Calculated properties

Crystal, Symmetry, Case, Functional, Remark, Result
Ir2Sc4Si, "R-3m, No. 166", "(0001) facet, 14.6-Å-thick slab", hybrid DFT (HSE06), doubtful: it includes the strain energy of another functional's geometry, surface energy 1.1 J m⁻²
VBa2S4, "I4/mmm, No. 139", -, DFT (r2SCAN), -, E_form -1.8 eV/atom
PtRhRu2, "P4mm, No. 99", "(110) facet, 7.6-Å-thick slab", DFT (r2SCAN), -, average distance from each atom to its closest neighbor 2.574 Å; separation of the film's two opposite outermost atomic planes 5.711 Å; shortest interatomic distance 2.506 Å
Co6Nb5Ti, "Immm, No. 71", -, DFT (r2SCAN), -, a 4.161 Å; cell length b 6.624 Å; unit cell dimension c 11.91 Å; D_calc 8.760 g cm⁻³; average distance from each atom to its closest neighbor 2.506 Å; average distance d_avg from Co to the 13 nearest atoms 2.730 Å
BiSn3In, "P21/m, No. 11", "(010) facet, 8.0-Å-thick slab", DFT (r2SCAN), -, calculated band gap 0.0 eV
Pb5STe4, R-3m, -, DFT-LDA, -, calculated minimum direct band gap 0.598 eV
In2MnTeO8, Cmmm, -, r²SCAN+rVV10, -, maximum local spin moment 2.628 μ_B
Zn4Ca3, "Immm, No. 71", "(010) facet, 11.1-Å-thick slab", DFT (PBEsol), -, surface energy 0.9 J m⁻²